{"formula": "TaMn2Fe6", "sg": "#141", "case": "(103) surface plane", "xc": "DFT-r2SCAN", "surface energy σ [J m⁻²]": 2.45}